| Formula | Space group | Method | Computed band gap [eV] |
|---|---|---|---|
| RuWCN | Pmm2 | PW91 | 0.00 |